Calculated properties

crystal & symmetry & theory & remark & formation energy per atom [eV/atom] \\
\hline
GePb$_4$C$_5$ & R3m & DFT (LDA) & doubtful: it includes the strain energy of another functional's geometry & 1.29 \\